Simulation summary

IrGe2 (Fm-3m) | the relaxation of a second structure type (r2SCAN) | change in DFT band gap on going to the rutile structure: 0.00 eV | relative change in volume on going to the rutile phase: 15.9 %